{"formula": "intermetallic TiIrAl", "sg": "P-62m, no. 189", "xc": "optB86b-vdW", "DOS near EF (about ±0.2 eV) [states/eV per atom]": 0.404}
{"formula": "intermetallic NbAg4", "sg": "I4/m, no. 87", "xc": "LDA", "remark": "without LO-TO splitting", "ω_max(Γ) [cm-1]": 203}